Computed values

formula; symmetry; system; theory; remark; result
IrxRh1−xGe (x = 0.5); Pnma, orthorhombic; random mixed crystal; DFT (r2SCAN); -; "ΔE_mix -6.3 meV per atom; regular solution parameter Ω -0.050 eV per shared site; crystallographic density Dx 11.9 g/cc; (V − V_Vegard)/V_Vegard -0.1 %"
orthorhombic HgCd2Te2Se; Cmc21, orthorhombic; hydrogen interstitial, growth conditions most conducive to defect formation; r²SCAN+rVV10 with HSE06 band edges; -; "formation energy in the +1 charge state with the Fermi level at the valence band maximum 0.78 eV; formation energy in the 0 charge state with the Fermi level at the valence band maximum 1.79 eV; formation energy in the -1 charge state with the Fermi level at the valence band maximum 2.98 eV"
zinc-blende AlP; F-43m; Al migration by the interstitial mechanism, charge: 3, path: the easiest; r²SCAN on a learned potential's paths; -; migration barrier Em 1.38 eV
monoclinic GeNb2O6; Cc, monoclinic; arsenic on the germanium site; r²SCAN with HSE06 band edges; further charges may be stable; "zero-phonon line (ZPL) for hole capture at q = 0 2.34 eV; relaxation energy for hole capture in charge state 0 0.50 eV; average phonon energy for hole capture in charge state 0 80 meV; lower-bound Huang-Rhys factor for capture of a hole by the defect with charge 0 6.2; classical barrier height Eb for nonradiative h⁺ capture at q = 0 1.70 eV; peak emission energy Eem for hole capture at charge 0 (if radiative) 1.84 eV"